We ran PET-OMat-S (machine-learned potential) on CdHg$_4$Zn$_3$S$_8$ (#160) (remark: without LO-TO splitting) and found that its highest optical phonon frequency at Γ is 311 cm-1.
We ran r2SCAN meta-GGA on bismuth vanadate (#5) and found that its strong-absorption onset (α = 10 μm⁻¹) is 3.696 eV, its optical reflectivity at a wavelength of 589 nm is 16.70 %, its n(589 nm) is 2.382, its extinction coefficient at 589 nm is 0.000, its n(193 nm) is 2.507 and its extinction coefficient at 193 nm is 1.597. As measured, BiVO4 (phase not stated) has a refractive index of 2.45 (at 670 nm, mean index).
When Ga2AlB2N5 (Imm2) (at 4 GPa) is calculated with DFT-LDA, the theoretical band-gap energy is 2.95 eV.
When Ag$_3$Pd (#221) is calculated with DFT (PBEsol) (remark: without LO-TO splitting), the highest optical phonon frequency at Γ is 191 cm-1.
We ran HSE06 hybrid DFT on Pb$_2$MgN$_6$C$_6$O$_6$ (#148) (remark: doubtful: two programs disagree under PBEsol) and found that its cell length c is 17.04 Å.
We ran HSE06 hybrid DFT on SrAuGe$_3$ (#107) (in the unit cell of SrAuSn$_3$) and found that its theoretical band-gap energy is 0.00 eV.
When HfPtGe (#186) is calculated with DFT (PBEsol), the formation enthalpy is -0.92 eV atom⁻¹.
We ran PET-OMAD-S (machine-learned potential) on In$_2$AlNP$_2$ (#119) and found that its elastic modulus C$_{44}$ is 50.90 GPa, its Hill-averaged Poisson ratio is 0.299, its estimated Vickers hardness (empirical correlation) is 6.145 GPa, its polycrystalline P-wave velocity is 5.572 km/s, its polycrystalline transverse sound velocity is 2.984 km/s and its elastic Debye temperature θ$_D$ is 364.7 K.
We ran PET-OMat-S (machine-learned potential) on TaNb$_5$Co$_2$ (#139) and found that its lowest zone-center optical phonon frequency (negative if imaginary) is 59.67 cm-1.
When InSbSe$_3$ (#11) is calculated with HSE06+D3(BJ) (remark: doubtful: the gap is so narrow that the bands may be inverted), the average electron effective mass is 0.18 m_e.
We ran MS2 on LiAgLuBiTe4 (P2/m, #10) (remark: doubtful: it includes the strain energy of another functional's geometry) and found that its formation enthalpy is -0.69 eV atom⁻¹.
We ran r2SCAN meta-GGA on NaAlSe$_2$ (#5) (-1.2% axial strain in the [010] direction) and found that its static dielectric constant κ is 4.5.
When Cs$_2$HgPo$_2$ (#12) (+0.5% axial strain in the [001] direction) is calculated with DFT (PBEsol) (remark: without LO-TO splitting), the highest optical phonon frequency at Γ is 170 cm-1.
We ran r²SCAN+SOC on Y$_6$C$_3$Se$_2$S (#12) (at 3 gigapascals) and found that its mean atomic volume is 19.3 Å^3/atom.
When In$_4$P$_2$AsSb (#156) (at 4 gigapascals) is calculated with DFT (PBEsol), the lowest zone-center optical phonon frequency (negative if imaginary) is 22.04 cm-1.
We ran HSE06+D3(BJ) on Al$_2$P$_2$Se$_5$S (#8) and found that its formation enthalpy is -0.43 eV atom⁻¹.
We ran DFT (PBEsol) on LuScV$_2$O$_8$ (#82) and found that its formation enthalpy is -2.97 eV atom⁻¹.
We ran HSE06 hybrid DFT on Cd3SSeTe (Cm) and found that its theoretical band-gap energy is 1.35 eV.
We ran r²SCAN+D3(BJ) on Hf$_2$Sn$_3$S$_{10}$ (#164) and found that its average electron effective mass is 0.54 m_e.
We ran AFQMC on Li$_2$BaCaSb$_2$ (#164) and found that its cohesive energy per atom is 3.210 eV atom⁻¹.
We ran vdW-DF2 on Ga$_3$P$_2$As (#186) (remark: doubtful: the gap is so narrow that the bands may be crossed or inverted) and found that its theoretical band-gap energy is 0.08 eV.
We ran r²SCAN+rVV10 on Ba$_8$SiGe$_3$O$_{16}$ (#6) and found that its mean atomic volume is 16.4 Å^3/atom.
We ran r2SCAN meta-GGA on LaYAg$_2$ (#38) and found that its mean atomic volume is 26.7 Å^3/atom.
We ran BLYP on chalcopyrite zinc tin nitride (#122) (biaxial ε$_∥$ = +0.5%, (001) plane) and found that its theoretical direct band gap is 0.201 eV.
When SrAg$_5$ (#191) (biaxial ε$_∥$ = -3%, (11$\bar{2}$0) plane) is calculated with HSE06 hybrid DFT (remark: without LO-TO splitting), the highest optical phonon frequency at Γ is 190 cm-1.
When Cs2GeS3 (C2/m) is calculated with DFT-LDA, the formation enthalpy is -1.09 eV atom⁻¹.
When HfTi$_2$C (#65) is calculated with DFT-LDA, the density of states N(E) averaged over approximately E$_F$ ± 0.2 eV is 0.799 states/eV per atom and the mean Fermi velocity ⟨v$_F$⟩ is 2.889 10⁵ m/s.
We ran PET-OMat-S (machine-learned potential) on In$_2$AlGa$_3$P$_4$Sb$_2$ (#8) and found that its compression modulus is 55 GPa.
We ran r2SCAN meta-GGA on τ-manganese aluminum (biaxial ε$_∥$ = -1.6%, (110) plane) and found that its (110) out-of-plane strain is 1.228 %.
We ran mTASK on Mg$_2$CdZnTe$_2$Se$_2$ (#25) and found that its theoretical band-gap energy is 3.06 eV.
When delafossite copper gallium oxide (#166) (biaxial ε$_∥$ = +1%, (10$\bar{1}$0) plane) is calculated with HSE06 hybrid DFT, the lowest zone-center optical phonon frequency (negative if imaginary) is 128.9 cm-1.
When GePtO$_4$ (#65) is calculated with MACE-MPA-0 (machine-learned potential) (remark: without LO-TO splitting), the highest optical phonon frequency at Γ is 682 cm-1.